Relaxed structures from a DFT study of an uncharged 180° domain wall in an SnS-type monolayer of SnGeTe2 (Ge and Te above, Sn and Te below)

They can include metastable forms, forms that only their symmetry keeps from distorting, and reference structures, such as a clean host or a free molecule. Many lattices were held, and may come from another functional.

A free-standing sheet (6 Ge, 6 Sn and 12 Te atoms), relaxed in r2SCAN+rVV10:
24
Lattice="4.6204 0 0 0 25.9279 0 0 0 17" pbc="T T F"
Te 0.204 0 6.962
Te 0.292 4.323 7.026
Te 0.292 8.641 7.026
Te 0.204 12.964 6.962
Te 0.117 17.287 7.026
Te 0.117 21.605 7.026
Sn 2.58 2.164 7.135
Sn 2.659 6.482 7.132
Sn 2.58 10.8 7.135
Sn 2.449 15.128 7.135
Sn 2.37 19.446 7.132
Sn 2.449 23.764 7.135
Ge 0.204 0 9.658
Ge 0.606 4.317 9.725
Ge 0.606 8.647 9.725
Ge 0.204 12.964 9.658
Ge 4.423 17.281 9.725
Ge 4.423 21.611 9.725
Te 2.462 2.117 9.994
Te 2.478 6.482 10
Te 2.462 10.847 9.994
Te 2.567 15.081 9.994
Te 2.552 19.446 10
Te 2.567 23.811 9.994

A free-standing sheet (6 Ge, 6 Sn and 12 Te atoms), relaxed in r2SCAN+rVV10:
24
Lattice="4.6204 0 0 0 25.9279 0 0 0 17" pbc="T T F"
Te 0.092 0 7.03
Te 0.092 4.321 7.03
Te 0.092 8.643 7.03
Te 0.092 12.964 7.03
Te 0.092 17.285 7.03
Te 0.092 21.607 7.03
Sn 2.637 2.161 7.105
Sn 2.637 6.482 7.105
Sn 2.637 10.803 7.105
Sn 2.637 15.125 7.105
Sn 2.637 19.446 7.105
Sn 2.637 23.767 7.105
Ge 0.431 0 9.733
Ge 0.431 4.321 9.733
Ge 0.431 8.643 9.733
Ge 0.431 12.964 9.733
Ge 0.431 17.285 9.733
Ge 0.431 21.607 9.733
Te 2.278 2.161 9.97
Te 2.278 6.482 9.97
Te 2.278 10.803 9.97
Te 2.278 15.125 9.97
Te 2.278 19.446 9.97
Te 2.278 23.767 9.97

A free-standing sheet (6 Ge, 6 Sn and 12 Te atoms), relaxed in r2SCAN+rVV10:
24
Lattice="4.6204 0 0 0 25.9279 0 0 0 17" pbc="T T F"
Te 0.213 4.278 6.994
Te 0.283 8.597 7.014
Te 0.286 12.92 7.019
Te 0.196 17.242 6.994
Te 0.126 21.561 7.014
Te 0.123 25.884 7.019
Sn 2.479 2.206 7.145
Sn 2.609 6.542 7.098
Sn 2.631 10.853 7.146
Sn 2.55 15.17 7.145
Sn 2.42 19.505 7.098
Sn 2.398 23.817 7.146
Ge 4.549 0.127 9.716
Ge 0.409 4.438 9.683
Ge 0.552 8.722 9.722
Ge 0.48 13.091 9.716
Ge 4.62 17.402 9.683
Ge 4.477 21.686 9.722
Te 2.356 2.028 10.005
Te 2.44 6.377 9.969
Te 2.511 10.697 10.003
Te 2.673 14.992 10.005
Te 2.589 19.341 9.969
Te 2.518 23.661 10.003

A free-standing sheet (6 Ge, 6 Sn and 12 Te atoms), relaxed in r2SCAN+rVV10:
24
Lattice="4.6204 0 0 0 25.9279 0 0 0 17" pbc="T T F"
Te 0.261 4.324 6.992
Te 0.298 8.643 7.024
Te 0.261 12.961 6.992
Te 0.147 17.288 6.992
Te 0.111 21.607 7.024
Te 0.147 25.925 6.992
Sn 2.639 6.486 7.126
Sn 2.639 10.8 7.126
Sn 2.39 19.45 7.126
Sn 2.39 23.764 7.126
Sn 2.515 2.161 7.154
Sn 2.515 15.125 7.154
Ge 4.529 0.007 9.686
Ge 0.5 4.315 9.686
Ge 0.607 8.643 9.729
Ge 0.5 12.971 9.686
Ge 4.529 17.279 9.686
Ge 4.422 21.607 9.729
Te 2.515 2.161 10.011
Te 2.456 6.467 9.992
Te 2.456 10.818 9.992
Te 2.515 15.125 10.011
Te 2.573 19.431 9.992
Te 2.573 23.782 9.992

A free-standing sheet (10 Ge, 10 Sn and 20 Te atoms), relaxed in r2SCAN+rVV10:
40
Lattice="4.6204 0 0 0 43.2132 0 0 0 17" pbc="T T F"
Te 0.204 0 6.956
Te 0.305 4.312 7.031
Te 0.34 8.637 7.025
Te 0.34 12.969 7.025
Te 0.305 17.294 7.031
Te 0.204 21.607 6.956
Te 0.104 25.919 7.031
Te 0.069 30.244 7.025
Te 0.069 34.576 7.025
Te 0.104 38.901 7.031
Sn 2.632 2.165 7.139
Sn 2.812 6.484 7.119
Sn 2.859 10.803 7.103
Sn 2.812 15.122 7.119
Sn 2.632 19.442 7.139
Sn 2.397 23.772 7.139
Sn 2.217 28.091 7.119
Sn 2.17 32.41 7.103
Sn 2.217 36.729 7.119
Sn 2.397 41.048 7.139
Ge 0.204 0 9.654
Ge 0.646 4.327 9.727
Ge 0.674 8.649 9.73
Ge 0.674 12.957 9.73
Ge 0.646 17.28 9.727
Ge 0.204 21.607 9.654
Ge 4.383 25.934 9.727
Ge 4.355 30.256 9.73
Ge 4.355 34.564 9.73
Ge 4.383 38.886 9.727
Te 2.473 2.113 9.997
Te 2.521 6.484 9.985
Te 2.534 10.803 9.971
Te 2.521 15.123 9.985
Te 2.473 19.493 9.997
Te 2.556 23.72 9.997
Te 2.508 28.09 9.985
Te 2.495 32.41 9.971
Te 2.508 36.729 9.985
Te 2.556 41.1 9.997

A free-standing sheet (10 Ge, 10 Sn and 20 Te atoms), relaxed in r2SCAN+rVV10:
40
Lattice="4.6204 0 0 0 43.2132 0 0 0 17" pbc="T T F"
Te 0.092 0 7.03
Te 0.092 4.321 7.03
Te 0.092 8.643 7.03
Te 0.092 12.964 7.03
Te 0.092 17.285 7.03
Te 0.092 21.607 7.03
Te 0.092 25.928 7.03
Te 0.092 30.249 7.03
Te 0.092 34.571 7.03
Te 0.092 38.892 7.03
Sn 2.637 2.161 7.105
Sn 2.637 6.482 7.105
Sn 2.637 10.803 7.105
Sn 2.637 15.125 7.105
Sn 2.637 19.446 7.105
Sn 2.637 23.767 7.105
Sn 2.637 28.089 7.105
Sn 2.637 32.41 7.105
Sn 2.637 36.731 7.105
Sn 2.637 41.053 7.105
Ge 0.431 0 9.733
Ge 0.431 4.321 9.733
Ge 0.431 8.643 9.733
Ge 0.431 12.964 9.733
Ge 0.431 17.285 9.733
Ge 0.431 21.607 9.733
Ge 0.431 25.928 9.733
Ge 0.431 30.249 9.733
Ge 0.431 34.571 9.733
Ge 0.431 38.892 9.733
Te 2.278 2.161 9.97
Te 2.278 6.482 9.97
Te 2.278 10.803 9.97
Te 2.278 15.125 9.97
Te 2.278 19.446 9.97
Te 2.278 23.767 9.97
Te 2.278 28.089 9.97
Te 2.278 32.41 9.97
Te 2.278 36.731 9.97
Te 2.278 41.053 9.97

A free-standing sheet (10 Ge, 10 Sn and 20 Te atoms), relaxed in r2SCAN+rVV10:
40
Lattice="4.6204 0 0 0 43.2132 0 0 0 17" pbc="T T F"
Te 0.146 0.002 6.981
Te 0.27 4.314 7.019
Te 0.322 8.631 7.028
Te 0.336 12.96 7.018
Te 0.323 17.289 7.019
Te 0.263 21.609 6.981
Te 0.139 25.921 7.019
Te 0.087 30.238 7.028
Te 0.073 34.567 7.018
Te 0.086 38.896 7.019
Sn 2.75 6.491 7.124
Sn 2.841 10.81 7.102
Sn 2.834 15.128 7.103
Sn 2.726 19.44 7.124
Sn 2.279 28.098 7.124
Sn 2.188 32.417 7.102
Sn 2.195 36.734 7.103
Sn 2.303 41.046 7.124
Sn 2.527 2.16 7.166
Sn 2.503 23.767 7.166
Ge 4.553 0.018 9.677
Ge 0.567 4.336 9.709
Ge 0.658 8.663 9.731
Ge 0.67 12.968 9.724
Ge 0.653 17.28 9.725
Ge 0.477 21.625 9.677
Ge 4.462 25.942 9.709
Ge 4.371 30.27 9.731
Ge 4.359 34.575 9.724
Ge 4.376 38.887 9.725
Te 2.473 2.121 10.026
Te 2.49 6.473 9.989
Te 2.526 10.804 9.97
Te 2.523 15.118 9.97
Te 2.48 19.452 9.983
Te 2.556 23.728 10.026
Te 2.539 28.079 9.989
Te 2.503 32.41 9.97
Te 2.506 36.725 9.97
Te 2.549 41.059 9.983

A free-standing sheet (10 Ge, 10 Sn and 20 Te atoms), relaxed in r2SCAN+rVV10:
40
Lattice="4.6204 0 0 0 43.2132 0 0 0 17" pbc="T T F"
Te 0.141 0.004 6.996
Te 0.268 4.317 6.996
Te 0.322 8.634 7.025
Te 0.336 12.964 7.02
Te 0.322 17.294 7.025
Te 0.268 21.611 6.996
Te 0.141 25.923 6.996
Te 0.086 30.241 7.025
Te 0.073 34.571 7.02
Te 0.086 38.9 7.025
Sn 2.739 6.488 7.122
Sn 2.842 10.805 7.103
Sn 2.842 15.123 7.103
Sn 2.739 19.44 7.122
Sn 2.29 28.095 7.122
Sn 2.187 32.412 7.103
Sn 2.187 36.73 7.103
Sn 2.29 41.046 7.122
Sn 2.515 2.161 7.172
Sn 2.515 23.767 7.172
Ge 4.502 0 9.69
Ge 0.527 4.322 9.69
Ge 0.656 8.656 9.728
Ge 0.671 12.964 9.726
Ge 0.656 17.272 9.728
Ge 0.527 21.606 9.69
Ge 4.502 25.928 9.69
Ge 4.373 30.262 9.728
Ge 4.358 34.571 9.726
Ge 4.373 38.879 9.728
Te 2.515 2.161 10.03
Te 2.483 6.472 9.984
Te 2.525 10.807 9.971
Te 2.525 15.121 9.971
Te 2.483 19.456 9.984
Te 2.515 23.767 10.03
Te 2.546 28.079 9.984
Te 2.504 32.413 9.971
Te 2.504 36.728 9.971
Te 2.546 41.062 9.984

A free-standing sheet (6 Ge, 6 Sn and 12 Te atoms), relaxed in PBEsol:
24
Lattice="4.4284 0 0 0 25.9456 0 0 0 17" pbc="T T F"
Te 0.196 0 6.956
Te 0.235 4.324 6.969
Te 0.235 8.648 6.969
Te 0.196 12.973 6.956
Te 0.157 17.297 6.969
Te 0.157 21.621 6.969
Sn 2.433 2.162 7.176
Sn 2.456 6.486 7.176
Sn 2.433 10.811 7.176
Sn 2.387 15.135 7.176
Sn 2.364 19.459 7.176
Sn 2.387 23.783 7.176
Ge 0.196 0 9.666
Ge 0.367 4.322 9.68
Ge 0.367 8.651 9.68
Ge 0.196 12.973 9.666
Ge 0.025 17.294 9.68
Ge 0.025 21.624 9.68
Te 2.391 2.152 10.034
Te 2.379 6.486 10.036
Te 2.391 10.821 10.034
Te 2.429 15.125 10.034
Te 2.441 19.459 10.036
Te 2.429 23.794 10.034

A free-standing sheet (6 Ge, 6 Sn and 12 Te atoms), relaxed in PBEsol:
24
Lattice="4.4284 0 0 0 25.9456 0 0 0 17" pbc="T T F"
Te 0.134 0 6.974
Te 0.134 4.324 6.974
Te 0.134 8.649 6.974
Te 0.134 12.973 6.974
Te 0.134 17.297 6.974
Te 0.134 21.621 6.974
Sn 2.456 2.162 7.163
Sn 2.456 6.486 7.163
Sn 2.456 10.811 7.163
Sn 2.456 15.135 7.163
Sn 2.456 19.459 7.163
Sn 2.456 23.783 7.163
Ge 0.359 0 9.688
Ge 0.359 4.324 9.688
Ge 0.359 8.649 9.688
Ge 0.359 12.973 9.688
Ge 0.359 17.297 9.688
Ge 0.359 21.621 9.688
Te 2.263 2.162 10.026
Te 2.263 6.486 10.026
Te 2.263 10.811 10.026
Te 2.263 15.135 10.026
Te 2.263 19.459 10.026
Te 2.263 23.783 10.026

A free-standing sheet (6 Ge, 6 Sn and 12 Te atoms), relaxed in PBEsol:
24
Lattice="4.4284 0 0 0 25.9456 0 0 0 17" pbc="T T F"
Te 0.173 0 6.96
Te 0.218 4.324 6.96
Te 0.24 8.649 6.974
Te 0.218 12.973 6.96
Te 0.173 17.297 6.96
Te 0.152 21.621 6.974
Sn 2.41 2.162 7.176
Sn 2.45 6.486 7.176
Sn 2.45 10.811 7.176
Sn 2.41 15.135 7.176
Sn 2.37 19.459 7.176
Sn 2.37 23.784 7.176
Ge 0.095 0.003 9.67
Ge 0.296 4.321 9.67
Ge 0.39 8.649 9.685
Ge 0.296 12.976 9.67
Ge 0.095 17.294 9.67
Ge 0.002 21.621 9.685
Te 2.41 2.162 10.033
Te 2.38 6.476 10.036
Te 2.38 10.821 10.036
Te 2.41 15.135 10.033
Te 2.44 19.449 10.036
Te 2.44 23.794 10.036

A free-standing sheet (10 Ge, 10 Sn and 20 Te atoms), relaxed in PBEsol:
40
Lattice="4.4284 0 0 0 43.2427 0 0 0 17" pbc="T T F"
Te 0.196 0 6.938
Te 0.196 21.621 6.938
Te 0.249 4.325 6.962
Te 0.273 8.649 6.987
Te 0.273 12.972 6.987
Te 0.249 17.296 6.962
Te 0.143 25.947 6.962
Te 0.119 30.27 6.987
Te 0.119 34.594 6.987
Te 0.143 38.917 6.962
Sn 2.45 2.161 7.165
Sn 2.517 6.485 7.173
Sn 2.542 10.811 7.18
Sn 2.517 15.136 7.173
Sn 2.45 19.46 7.165
Sn 2.37 23.782 7.165
Sn 2.303 28.107 7.173
Sn 2.278 32.432 7.18
Sn 2.303 36.757 7.173
Sn 2.37 41.082 7.165
Ge 0.196 0 9.65
Ge 0.412 4.319 9.674
Ge 0.485 8.646 9.7
Ge 0.485 12.975 9.7
Ge 0.412 17.302 9.674
Ge 0.196 21.621 9.65
Ge 4.408 25.94 9.674
Ge 4.335 30.268 9.7
Ge 4.335 34.596 9.7
Ge 4.408 38.924 9.674
Te 2.394 2.141 10.023
Te 2.4 6.467 10.036
Te 2.41 10.811 10.045
Te 2.4 15.155 10.036
Te 2.394 19.481 10.023
Te 2.426 23.762 10.023
Te 2.42 28.088 10.036
Te 2.411 32.432 10.045
Te 2.42 36.776 10.036
Te 2.426 41.102 10.023

A free-standing sheet (10 Ge, 10 Sn and 20 Te atoms), relaxed in PBEsol:
40
Lattice="4.4284 0 0 0 43.2427 0 0 0 17" pbc="T T F"
Te 0.133 0 6.974
Te 0.133 4.324 6.974
Te 0.133 8.649 6.974
Te 0.133 12.973 6.974
Te 0.133 17.297 6.974
Te 0.133 21.621 6.974
Te 0.133 25.946 6.974
Te 0.133 30.27 6.974
Te 0.133 34.594 6.974
Te 0.133 38.918 6.974
Sn 2.456 2.162 7.163
Sn 2.456 6.486 7.163
Sn 2.456 10.811 7.163
Sn 2.456 15.135 7.163
Sn 2.456 19.459 7.163
Sn 2.456 23.783 7.163
Sn 2.456 28.108 7.163
Sn 2.456 32.432 7.163
Sn 2.456 36.756 7.163
Sn 2.456 41.081 7.163
Ge 0.36 0 9.687
Ge 0.36 4.324 9.687
Ge 0.36 8.649 9.687
Ge 0.36 12.973 9.687
Ge 0.36 17.297 9.687
Ge 0.36 21.621 9.687
Ge 0.36 25.946 9.687
Ge 0.36 30.27 9.687
Ge 0.36 34.594 9.687
Ge 0.36 38.918 9.687
Te 2.263 2.162 10.026
Te 2.263 6.486 10.026
Te 2.263 10.811 10.026
Te 2.263 15.135 10.026
Te 2.263 19.459 10.026
Te 2.263 23.783 10.026
Te 2.263 28.108 10.026
Te 2.263 32.432 10.026
Te 2.263 36.756 10.026
Te 2.263 41.081 10.026

A free-standing sheet (10 Ge, 10 Sn and 20 Te atoms), relaxed in PBEsol:
40
Lattice="4.4284 0 0 0 43.2427 0 0 0 17" pbc="T T F"
Te 0.178 -0.001 6.941
Te 0.213 21.621 6.941
Te 0.236 4.325 6.952
Te 0.268 8.649 6.983
Te 0.274 12.972 6.99
Te 0.259 17.296 6.972
Te 0.155 25.946 6.952
Te 0.123 30.27 6.983
Te 0.117 34.594 6.99
Te 0.133 38.917 6.972
Sn 2.427 2.162 7.164
Sn 2.501 6.485 7.169
Sn 2.539 10.811 7.18
Sn 2.529 15.136 7.176
Sn 2.473 19.46 7.167
Sn 2.393 23.783 7.164
Sn 2.319 28.107 7.169
Sn 2.281 32.432 7.18
Sn 2.291 36.757 7.176
Sn 2.348 41.082 7.167
Ge 0.122 0.004 9.653
Ge 0.364 4.32 9.663
Ge 0.474 8.646 9.695
Ge 0.489 12.974 9.702
Ge 0.445 17.303 9.684
Ge 0.27 21.626 9.653
Ge 0.028 25.941 9.663
Ge 4.346 30.267 9.695
Ge 4.331 34.596 9.702
Ge 4.375 38.924 9.684
Te 2.401 2.151 10.022
Te 2.395 6.461 10.031
Te 2.409 10.805 10.044
Te 2.404 15.149 10.04
Te 2.391 19.484 10.026
Te 2.419 23.772 10.022
Te 2.426 28.083 10.031
Te 2.412 32.426 10.044
Te 2.416 36.77 10.04
Te 2.429 41.106 10.026

A free-standing sheet (10 Ge, 10 Sn and 20 Te atoms), relaxed in PBEsol:
40
Lattice="4.4284 0 0 0 43.2427 0 0 0 17" pbc="T T F"
Te 0.167 -0.001 6.945
Te 0.225 4.325 6.945
Te 0.225 21.621 6.945
Te 0.167 25.946 6.945
Te 0.264 8.649 6.978
Te 0.274 12.973 6.99
Te 0.264 17.296 6.978
Te 0.128 30.271 6.978
Te 0.118 34.594 6.99
Te 0.128 38.918 6.978
Sn 2.41 2.162 7.164
Sn 2.487 6.485 7.168
Sn 2.534 10.81 7.178
Sn 2.534 15.135 7.178
Sn 2.487 19.46 7.168
Sn 2.41 23.783 7.164
Sn 2.333 28.107 7.168
Sn 2.286 32.432 7.178
Sn 2.286 36.757 7.178
Sn 2.333 41.082 7.168
Ge 0.072 0.005 9.657
Ge 0.32 4.319 9.657
Ge 0.461 8.644 9.69
Ge 0.489 12.973 9.703
Ge 0.461 17.301 9.69
Ge 0.32 21.626 9.657
Ge 0.072 25.941 9.657
Ge 4.359 30.266 9.69
Ge 4.331 34.594 9.703
Ge 4.359 38.923 9.69
Te 2.41 2.162 10.021
Te 2.391 6.46 10.028
Te 2.406 10.801 10.043
Te 2.406 15.145 10.043
Te 2.391 19.485 10.028
Te 2.41 23.783 10.021
Te 2.429 28.082 10.028
Te 2.414 32.422 10.043
Te 2.414 36.766 10.043
Te 2.429 41.107 10.028

A free-standing sheet (6 Ge, 6 Sn and 12 Te atoms), relaxed in LDA:
24
Lattice="4.385 0 0 0 25.7493 0 0 0 17" pbc="T T F"
Te 0.133 0 6.984
Te 0.133 4.292 6.984
Te 0.133 8.583 6.984
Te 0.133 12.875 6.984
Te 0.133 17.166 6.984
Te 0.133 21.458 6.984
Sn 2.432 2.146 7.167
Sn 2.432 6.437 7.167
Sn 2.432 10.729 7.167
Sn 2.432 15.02 7.167
Sn 2.432 19.312 7.167
Sn 2.432 23.603 7.167
Ge 0.349 0 9.685
Ge 0.349 4.292 9.685
Ge 0.349 8.583 9.685
Ge 0.349 12.875 9.685
Ge 0.349 17.166 9.685
Ge 0.349 21.458 9.685
Te 2.247 2.146 10.016
Te 2.247 6.437 10.016
Te 2.247 10.729 10.016
Te 2.247 15.02 10.016
Te 2.247 19.312 10.016
Te 2.247 23.603 10.016

A free-standing sheet (6 Ge, 6 Sn and 12 Te atoms), relaxed in LDA:
24
Lattice="4.385 0 0 0 25.7493 0 0 0 17" pbc="T T F"
Te 0.177 0 6.973
Te 0.21 4.292 6.973
Te 0.227 8.583 6.982
Te 0.21 12.875 6.973
Te 0.177 17.166 6.973
Te 0.161 21.458 6.982
Sn 2.386 2.146 7.177
Sn 2.418 6.437 7.179
Sn 2.418 10.729 7.179
Sn 2.386 15.02 7.177
Sn 2.355 19.312 7.179
Sn 2.355 23.603 7.179
Ge 0.12 0.002 9.671
Ge 0.268 4.29 9.671
Ge 0.345 8.583 9.679
Ge 0.268 12.876 9.671
Ge 0.12 17.164 9.671
Ge 0.043 21.458 9.679
Te 2.386 2.146 10.022
Te 2.364 6.431 10.024
Te 2.364 10.735 10.024
Te 2.386 15.02 10.022
Te 2.409 19.306 10.024
Te 2.409 23.61 10.024

A free-standing sheet (10 Ge, 10 Sn and 20 Te atoms), relaxed in LDA:
40
Lattice="4.385 0 0 0 42.9154 0 0 0 17" pbc="T T F"
Te 0.194 0 6.954
Te 0.242 4.292 6.973
Te 0.264 8.584 6.997
Te 0.264 12.874 6.997
Te 0.242 17.165 6.973
Te 0.194 21.458 6.954
Te 0.146 25.75 6.973
Te 0.124 30.041 6.997
Te 0.124 34.332 6.997
Te 0.146 38.623 6.973
Sn 2.423 2.145 7.169
Sn 2.484 6.436 7.175
Sn 2.507 10.729 7.182
Sn 2.484 15.022 7.175
Sn 2.423 19.313 7.169
Sn 2.35 23.603 7.169
Sn 2.289 27.894 7.175
Sn 2.266 32.187 7.182
Sn 2.289 36.479 7.175
Sn 2.35 40.77 7.169
Ge 0.194 0 9.652
Ge 0.388 4.287 9.671
Ge 0.462 8.581 9.695
Ge 0.462 12.877 9.695
Ge 0.388 17.171 9.671
Ge 0.194 21.458 9.652
Ge 0 25.745 9.671
Ge 4.311 30.039 9.695
Ge 4.311 34.334 9.695
Ge 0 38.628 9.671
Te 2.374 2.128 10.013
Te 2.379 6.419 10.024
Te 2.388 10.729 10.033
Te 2.379 15.039 10.024
Te 2.374 19.329 10.013
Te 2.399 23.586 10.013
Te 2.394 27.876 10.024
Te 2.385 32.187 10.033
Te 2.394 36.497 10.024
Te 2.399 40.787 10.013

A free-standing sheet (10 Ge, 10 Sn and 20 Te atoms), relaxed in LDA:
40
Lattice="4.385 0 0 0 42.9154 0 0 0 17" pbc="T T F"
Te 0.132 0 6.985
Te 0.132 4.292 6.985
Te 0.132 8.583 6.985
Te 0.132 12.875 6.985
Te 0.132 17.166 6.985
Te 0.132 21.458 6.985
Te 0.132 25.749 6.985
Te 0.132 30.041 6.985
Te 0.132 34.332 6.985
Te 0.132 38.624 6.985
Sn 2.431 2.146 7.167
Sn 2.431 6.437 7.167
Sn 2.431 10.729 7.167
Sn 2.431 15.02 7.167
Sn 2.431 19.312 7.167
Sn 2.431 23.603 7.167
Sn 2.431 27.895 7.167
Sn 2.431 32.187 7.167
Sn 2.431 36.478 7.167
Sn 2.431 40.77 7.167
Ge 0.35 0 9.685
Ge 0.35 4.292 9.685
Ge 0.35 8.583 9.685
Ge 0.35 12.875 9.685
Ge 0.35 17.166 9.685
Ge 0.35 21.458 9.685
Ge 0.35 25.749 9.685
Ge 0.35 30.041 9.685
Ge 0.35 34.332 9.685
Ge 0.35 38.624 9.685
Te 2.247 2.146 10.015
Te 2.247 6.437 10.015
Te 2.247 10.729 10.015
Te 2.247 15.02 10.015
Te 2.247 19.312 10.015
Te 2.247 23.603 10.015
Te 2.247 27.895 10.015
Te 2.247 32.187 10.015
Te 2.247 36.478 10.015
Te 2.247 40.77 10.015

A free-standing sheet (10 Ge, 10 Sn and 20 Te atoms), relaxed in LDA:
40
Lattice="4.385 0 0 0 42.9154 0 0 0 17" pbc="T T F"
Te 0.168 0 6.959
Te 0.22 4.292 6.959
Te 0.256 8.584 6.988
Te 0.266 12.875 6.999
Te 0.256 17.166 6.988
Te 0.22 21.457 6.959
Te 0.168 25.75 6.959
Te 0.132 30.041 6.988
Te 0.122 34.332 6.999
Te 0.132 38.623 6.988
Sn 2.386 2.146 7.168
Sn 2.458 6.436 7.171
Sn 2.502 10.728 7.18
Sn 2.502 15.021 7.18
Sn 2.458 19.313 7.171
Sn 2.386 23.603 7.168
Sn 2.315 27.894 7.171
Sn 2.271 32.186 7.18
Sn 2.271 36.479 7.18
Sn 2.315 40.771 7.171
Ge 0.083 0.004 9.658
Ge 0.304 4.288 9.658
Ge 0.439 8.58 9.686
Ge 0.469 12.875 9.698
Ge 0.439 17.17 9.686
Ge 0.304 21.461 9.658
Ge 0.083 25.746 9.658
Ge 4.334 30.037 9.686
Ge 4.304 34.332 9.698
Ge 4.334 38.627 9.686
Te 2.386 2.146 10.012
Te 2.372 6.414 10.018
Te 2.385 10.719 10.03
Te 2.385 15.03 10.03
Te 2.372 19.335 10.018
Te 2.386 23.603 10.012
Te 2.4 27.872 10.018
Te 2.388 32.177 10.03
Te 2.388 36.488 10.03
Te 2.4 40.793 10.018
